DFT results

formula & symmetry & case & experiment & theory & remark & result \\
\hline
Ta4GaSiN2 & P-6m2 & - & - & r²SCAN & - & mean density of states in a window of roughly ±0.2 eV centred on EF 0.369 states/eV per atom \\
Cd1 Ga1 Sb1 Se1 & #160 & - & - & AM05 & doubtful: it includes the strain energy of another functional's geometry & formation energy from the elements -0.35 eV/atom \\
chalcopyrite CdGeP2 & I-42d & - & band gap 1.8 eV (0 K) & PBEsol+D3 & - & computed minimum direct energy gap 0.946 eV \\
In1 S3 Sb1 & #36 & - & - & rev-vdW-DF2 & - & computed minimum direct energy gap 1.173 eV \\
Ta2ZnAl & I4/mmm & - & - & LDA & - & lowest q = 0 optical phonon frequency ν_opt (minus sign if imaginary) 109.7 cm⁻¹ \\
Mg3PtSi3Ge2 & P-62m & - & - & PET-OMAD-S (machine-learned potential) & - & lowest q = 0 optical phonon frequency ν_opt (minus sign if imaginary) 37.07 cm⁻¹ \\
Ni1 Pd1 Te4 & #10 & +4.5% [001]/[010] shear strain & - & HSE06+D3(BJ) & - & mean density of states in a window of roughly ±0.2 eV centred on EF 0.352 states/eV per atom; E_strained − E_unstrained 7.555 meV per atom; shear stress τ 2.408 GPa \\
Ba2 Er2 O5 & #12 & - & - & HSE06 & - & average volume per atom 17.1 Å^3/atom \\
Hf1 O4 Sn1 & #31 & - & - & r²SCAN & - & G_VRH 97.91 GPa; modulus of elasticity (Hill average) 253.6 GPa; isotropic Poisson ratio (VRH) 0.295; polycrystalline longitudinal sound velocity 5.859 km/s; transverse elastic wave velocity in the polycrystal 3.159 km/s \\
Ge5 Pb2 Si3 & #160 & - & - & PBEsol & - & B0 58 GPa \\
NiAs-type AlAs & P63/mmc & +2.4% biaxial strain in the (0001) plane & - & PET-MAD-S 1.6 (machine-learned potential) & - & lowest q = 0 optical phonon frequency ν_opt (minus sign if imaginary) 152.9 cm⁻¹ \\
Cd1 O6 P3 Tl1 & #146 & - & - & SevenNet-0 (machine-learned potential) & - & G_VRH 8.54 GPa; modulus of elasticity (Hill average) 23.07 GPa; elastic stiffness coefficient c11 35.60 GPa; elastic stiffness coefficient c12 20.01 GPa; elastic stiffness coefficient c13 16.36 GPa; elastic stiffness coefficient c33 59.06 GPa \\
Cs1 Li2 Sb1 & #59 & - & - & PBEsol & - & formation energy from the elements -0.59 eV/atom \\
Au1 In1 Pd4 & #156 & - & - & PET-OMAD-S (machine-learned potential) & without LO-TO splitting & highest Γ-point phonon frequency 224 cm⁻¹ \\
Cu1 O2 Se1 Sr2 & #123 & - & - & r²SCAN+rVV10 & - & average volume per atom 17.5 Å^3/atom \\
As1 Ga2 In1 Sb2 & #44 & - & - & r²SCAN & without LO-TO splitting & highest Γ-point phonon frequency 249 cm⁻¹ \\
Nb2C & P-3m1 & - & Nb2C (phase not stated): formation enthalpy -195 kJ/mol (298 K) & LDA & doubtful: it includes the strain energy of another functional's geometry & formation energy from the elements -0.52 eV/atom \\
Co1 Cu1 Ti1 & #63 & - & - & r²SCAN & - & B0 181 GPa \\
O8 Pb1 Sn1 Sr1 Ti2 & #8 & - & - & vdW-DF-cx & - & computed band-gap energy 2.29 eV \\
chalcopyrite CdSiAs2 & I-42d & - & - & PET-OMAD-S (machine-learned potential) & - & elastic stiffness coefficient c44 40.75 GPa; isotropic Poisson ratio (VRH) 0.293; polycrystalline longitudinal sound velocity 4.587 km/s; transverse elastic wave velocity in the polycrystal 2.481 km/s; Debye temperature derived from elastic moduli 286.8 K \\
Pt3 Rh1 & #221 & - & - & HSE06 & doubtful & mean carrier speed at the Fermi energy 3.881 10⁵ m/s \\
Mg2CdZnTe3Se & Pmm2 & - & - & r²SCAN & - & average nearest-neighbor distance around Se (CN = 4) 2.579 Å \\
Cd2 O3 Sr1 & #65 & - & - & BLYP & - & mean density of states in a window of roughly ±0.2 eV centred on EF 0.135 states/eV per atom \\
Ta1 W5 & #65 & at p = 3 GPa & - & r²SCAN & - & lowest q = 0 optical phonon frequency ν_opt (minus sign if imaginary) 152.5 cm⁻¹ \\